Computed values

Formula & Space group & Method & States at the Fermi level [per eV per atom] \\
\hline
Ag3In & P63/mmc & r2SCAN meta-GGA & 0.31 \\